Simulation summary

* La₃Ag₃In in P1̄: vdW-DF3-opt1 (remark: doubtful: it includes the strain energy of another functional's geometry) energy of formation -0.3 eV per atom
* K₄LiAg₃Se₄ in I4̄2m: PET-MAD-S 1.6 (machine-learned potential) energy of formation -1.0 eV per atom